Simulation summary

crystal; case; functional; remark; result
unsupported (-101) nanosheet comprising 8 cationic layers of m-HfO₂ (P21/c); -3% in-plane biaxial strain, unpassivated; r2SCAN+rVV10; "not checked against measurements; the k-mesh can miss a band edge"; "ionisation energy (mean of both faces) 6.63 eV; electron affinity (mean of both faces) 2.21 eV; calculated band gap (counting any surface states) 4.42 eV"
vacuum-separated ZrO₂ (101) slab containing 5 cation planes and constructed from the tetragonal structure (space group P42/nmc); indexing cell: 3.6 × 3.6 × 5.2 Å, adsorbate: O (as peroxide), coverage per face: 1 O per 45 Å² cell; r2SCAN+rVV10; "not checked against measurements; the k-mesh can miss a band edge"; "ionisation energy (mean of both faces) 6.80 eV; electron affinity (mean of both faces) 3.54 eV; calculated band gap (counting any surface states) 3.26 eV"
substrate-free Hf₀.₅Zr₀.₅O₂ film with a thickness of 8 cation layers, cut parallel to the (101) plane of the polar Pca21 crystal; 2 × (F⁻ adsorbate on the positive side, substitutional F at an O site on the negative side) per 37 Å² cell, Hf and Zr occupying alternate planes, polar along c; r2SCAN+rVV10; "the same calculation in HSE06 missed its lab check; it may have no barrier to the lower form; only metastable; the k-mesh can miss a band edge"; "ionisation energy (from the bulk band edge, polarization's positive face) 6.15 eV; ionisation energy (from the bulk band edge, polarization's negative face) 7.30 eV"